## quartz-type germanium dioxide, (10-11)-oriented surface, 10.3 Å film
AM05 results
remark: doubtful: it includes the strain energy of another functional's geometry
surface energy: 1.19 J/m²